Calculations on K$_{2}$NiSnO$_{4}$ (space group C2) with r²SCAN+U yield a nearest neighbours (Ni–O) of 1.97 Å, a nearest neighbours (Sn–O) of 1.97 Å and a nearest neighbours (K–O) of 2.64 Å.
Calculations on Zr$_{3}$Pd (space group Pm$\bar{3}$n) with r2SCAN yield an interband ε2 (3 eV) of 8.3 and an interband ε2 (5 eV) of 9.6.